Simulation summary

[TASK on r2SCAN geometries] R3m InGaZnO4 with 11.1% of the In atoms replaced by Pb (1.4×10²¹ cm⁻³), crystalline, Ga and Zn in distinct layers, ordered neutral dopants, lattice constants fixed at pristine r2SCAN values, SOC neglected (remark: not checked against measurements): calculated mean energy of the minority-spin in-gap impurity band above the valence band maximum = 2.15 eV, calculated minority-spin in-gap impurity band minimum (energy above the VBM) = 1.79 eV, calculated top of the minority-spin in-gap impurity band relative to the VBM = 2.23 eV, band filling of the minority-spin impurity states in the gap = 0.0 %, Pb contribution to the minority-spin impurity band in the band gap = 36 %, degree of localisation of the minority-spin in-gap impurity band on the atoms neighbouring Pb = 50 %
[LAK on r2SCAN geometries] Pmc21 MgZnO2 doped with 2.6×10^21 cm^-3 W on Zn sites (12.5% substitution), chemically ordered alloy, neutral supercell dopants, host r2SCAN lattice constants, m site symmetry, SOC neglected (remark: not checked against measurements; the host is distorted throughout the cell; another form is close in energy, and other methods may prefer it; the valence band edge is ill-defined): calculated mean energy of the minority-spin in-gap impurity band above the valence band maximum = 1.72 eV, calculated minority-spin in-gap impurity band minimum (energy above the VBM) = 1.21 eV, calculated top of the minority-spin in-gap impurity band relative to the VBM = 1.91 eV, band filling of the minority-spin impurity states in the gap = 100 %, W contribution to the minority-spin impurity band in the band gap = 2 %, degree of localisation of the minority-spin in-gap impurity band on the atoms neighbouring W = 2 %